compound; symmetry; system; method; remark; result
RhNi2Zn3; P4/mmm, no. 123; Pt replacing Ni (PtNi), site fraction 1/8; GGA-PBEsol; -; density of states within about 0.4 eV of the Fermi energy 0.399 states/eV per atom
Sr3VPO8; R3m; -; LAK; doubtful: it includes the strain energy of another functional's geometry; enthalpy of formation -3.21 eV atom⁻¹